DFT results

PBEsol gives CaNiAlSi2 [I-4m2, no. 119] a formation energy per atom of -0.55 eV/atom.
PBEsol predicts that Hg5SSeTe3 [Cm] has a formation energy per atom of -0.16 eV/atom.
LDA gives WRu2Ir [Cmcm, no. 63] (remark: doubtful: it includes the strain energy of another functional's geometry) a formation energy per atom of -0.24 eV/atom.
BEEF-vdW gives La6Sn2ON [Fm-3m, no. 225] a formation energy per atom of -1.29 eV/atom.
r2SCAN gives NbV2MoB4 [Amm2, no. 38] a formation energy per atom of -0.78 eV/atom.
r2SCAN predicts that VRuNi [P-6m2, no. 187] has a formation energy per atom of -0.08 eV/atom.
HSE06 gives PbSn3S4 [Cmmm, no. 65] a formation energy per atom of -0.38 eV/atom.
HSE06 predicts that CTi2 [P-3m1, no. 164] (remark: doubtful: it includes the strain energy of another functional's geometry) has a formation energy per atom of -0.75 eV/atom.